Calculated properties

[PET-MAD-S 1.6 (machine-learned potential)] Si2Ge3C7 (space group Cm) (remark: doubtful: the cell and its end members may not have kept one structure): E_mix (ref. Si5C7 and Ge5C7, both Cm) = 27.63 meV per atom